Crystal  Symmetry  Theory  Result  observed
orthorhombic TiVO4  Cmmm, No. 65  r²SCAN  calculated energy band gap 0.0 eV  -
orthorhombic LaVO3  Imma, No. 74  r²SCAN+U  maximum local magnetic moment 1.46 Bohr magnetons; E(lowest non-FM order) − E(FM) -21.9 meV per magnetic atom  LaVO3 (distorted perovskite): ordered moment 1.3 μB (for V, 4.2 K, neutron diffraction)